Computed values

compound & space group & system & method & remark & result \\
\hline
reaction Rh(acac)(cod)* → Rh(acac)* + cod* on Rh(111) precovered with 10.2 H per nm² & - & 1.57 nm² cell, acac: acetylacetonate, cod: 1,5-cyclooctadiene & r2SCAN+rVV10//rev-vdW-DF2 & the same calculation in rev-vdW-DF2 missed its lab check on clean surfaces' barriers; only an estimate, as no saddle converged; the slab's lower magnetic state isn't used & activation barrier relative to the adsorbed reactant 2.13 eV; apparent activation energy relative to the gas-phase reactant -0.89 eV \\
tantalum carbide Ta$_{2}$C & P$\bar{3}$m1 & K diffusion via vacancies, substitutional on the Ta site, paired with a Ta vacancy, chemical potentials limited by the elemental phases or spontaneous vacancy formation, competing compounds neglected & optB86b-vdW on r2SCAN geometries & the same calculation in r2SCAN missed its lab check; diffusion in real samples may be far faster & diffusion activation energy at the equilibrium vacancy concentration under Ta-rich conditions 7.44 eV; diffusion activation energy at the equilibrium vacancy concentration under C-rich conditions 6.44 eV \\
bond scission of adsorbed CH$_{3}$CNCH$_{3}$ that gives CH$_{3}$N* and CH$_{3}$C* on the Al-terminated (100) surface of NiAl & - & - & RPBE//rev-vdW-DF2 & - & activation barrier relative to the adsorbed reactant 0.85 eV \\
hydroxylated hexagonal La$_{2}$O$_{3}$(0001) at a coverage of 10.0 OH per nm² & - & reaction O-H* + La(iPrCp)3 → O-La(iPrCp)2* + iPrCpH (first ligand exchange), lateral cell area of 1.20 nm² & r2SCAN+rVV10 & this method missed its lab check on barriers; a higher saddle may lie on the way & max(E$_{j}$ − E$_{i}$) over all states i and later states j of the reaction path, including the desorbed state 1.24 eV \\
h-BN & P6$_{3}$/mmc & N antisite on the B site (N$_\text{B}$), total magnetization (μB): 0 for q = +2, 1 for q = +1 & HISS & this method missed its lab check & (2+/+) CTL above the VBM 0.39 eV; (2+/+) CTL below the CBM 5.86 eV \\
reconstructed clean monoclinic HfO$_{2}$(001) in which each replaced O then gave way to 2 Cl, at 2.8 per nm² & - & recoil ejection of HfCl from the surface, collective outward-normal kick to HfCl including bridging ligands, 4 Hf-O, 1 Hf-Cl and 1 Cl-Hf surface bonds, Hf 3.39 Å below the highest atom, 1.06 nm² cell, 0 K & HSE06 on r2SCAN geometries & not checked against measurements & frozen-geometry removal energy E$_{rem}$ of neutral HfCl 20.94 eV \\
amorphous phase of In-Ga-Zn-O with 2:1:3 cation stoichiometry & - & O atom (bonded to 1 Ga and 2 Zn; 2.93 Å from the defect) at an O vacancy with one H 2.2 Å away (charge -1; as H on metal; the missing O was bonded to 1 Ga and 2 Zn; the metals nearest to the vacant site are In at 1.6 Å, In at 1.8 Å, Ga at 2.5 Å, Zn at 2.6 Å and Zn at 3.2 Å) & LAK on r2SCAN geometries & such values missed their lab check; a learned potential made the glass; the structure isn't a minimum in HSE06; metals trap two of the electrons, and in HSE06 such forms are almost never as stable as charge +1; includes a lasting rearrangement of the glass & electric quadrupole coupling constant C_Q of the O-17 nucleus 3.78 MHz \\
rutile GeO2 & P42/mnm & Cu on Ge's site, charge +1, spin 2, about C2v symmetry, nucleus: O with 1 Cu at 1.98 Å and 2 Ge at 1.98 to 2.04 Å, 1.98 Å from the atom with the most spin, mean of 2 alike & DD-PBE0 on HSE06 geometries & - & ¹⁷O Fermi contact term -24.7 MHz; axial component of the ¹⁷O hyperfine tensor, (A∥ − A$_{iso}$)/2 -29.7 MHz; ¹⁷O NQCC -11.4 MHz; spin-up minus spin-down electron count in the atom's Voronoi cell 0.943 electrons \\
second intermediate of Si-Si bond cleavage by HF$_{2}$⁻ in water, computed on the SiF$_{3}$-SiH$_{2}$SiH$_{3}$ cluster model of silicon & - & 3 further explicit waters, etchant at 1 mol/L, associative path; at this point: adduct & ωB97M-V/SMD//B3LYP-D4 & - & bond order (Wiberg) of the Si–Si linkage to the departing fragment 0.79; partial charge on the central Si from IAO population analysis 1.72 e; partial charge on the leaving silicon from intrinsic atomic orbital analysis 0.04 e \\
CCC adsorbed on Al/Cu-terminated θ-CuAl2(101) & - & - & r2SCAN+rVV10//rev-vdW-DF2 & the same calculation in rev-vdW-DF2 missed its lab check; the surface itself rearranges & formation energy (reference species: CH$_{4}$(g), H$_{2}$(g)) 6.38 eV \\
α-GaN & - & Cd–Cd defect pair (Cd$_\text{Ga}$–Cd$_\text{Ga}$), total magnetization (μB): 1 for q = -1, 0 for q = -2 & HSE06 hybrid DFT & the pair isn't bound at some charges; such values missed their lab check & PL band width W(0 K) for electron capture by the -1 state 0.36 eV; luminescence band width at 0 K for capture of a hole by the defect with charge -2 0.33 eV \\
first activated complex in the wet oxidation of the Si-Si bond of silicon cluster SiH$_{2}$(SiH$_{3}$)-SiH$_{3}$ by HO$_{2}$⁻ in aqueous solution & - & 6 further explicit waters, etchant at 1 mol/L, multistep oxidation; at this point: Si-O forms & ωB97M-V/SMD//B3LYP-D4 & - & bond order (Wiberg) of the Si–Si linkage to the departing fragment 0.98; partial charge on the central Si from IAO population analysis 0.18 e; partial charge on the leaving silicon from intrinsic atomic orbital analysis 0.45 e \\
an O vacancy with 2 N in place of 2 O beside it near the interface of orthorhombic HfO2(100) on amorphous SiO2 & - & 0.7 Å into the orthorhombic HfO2 from interface 1 & HISS & one site in one model; a metastable level in HSE06; involves a charge at which two N have bonded as N2 or its anion; includes a wider rearrangement of the stack; its depth differs with its charge; the same calculation in HSE06 missed its lab check & (+6/+5) charge transition level above the VBM of orthorhombic HfO$_{2}$ 2.19 eV \\
Y_i in amorphous HfO$_{2}$ & - & E$_{F}$ = E$_{g}$/2 above the VBM & HSE06 on r2SCAN geometries & not checked against measurements; a learned potential made the glass & energetically favoured charge state 3 e \\
Sb diffusion along the (11-22)[1-100] symmetric tilt grain boundary in hcp Ru & - & - & RPBE & the same calculation in r2SCAN missed its lab check & relative stability of substitutional Sb (energy above the lowest-energy Sb state there) 0.00 eV; excess energy of the Sb_Ru–V_Ru defect complex over the most favorable Sb state there 1.60 eV \\
monoclinic ZrO$_{2}$ & - & Cl–N defect pair (Cl$_\text{O}$–N$_\text{O}$), charge -1, spin 1/2, on the O site with 4 Zr at a mean 2.21 Å and the O site with 3 Zr at a mean 2.09 Å, about C1 symmetry, nucleus: Zr with 7 O at 2.04 to 2.31 Å, 3.27 Å from the atom with the most spin & HSE06 hybrid DFT & hardly checked against measurements for such a metal; much of the isotropic part may be the PAW potential's error; the isotropic part is numerically unsure by about 3 MHz; the orbital term is left out, and may be large; the isotropic part lacks core polarization & A(⁹¹Zr) principal value (smallest in magnitude) 3.01 MHz; intermediate-magnitude principal value of the ⁹¹Zr hyperfine tensor 4.59 MHz; ⁹¹Zr hyperfine interaction tensor eigenvalue of greatest magnitude 5.56 MHz \\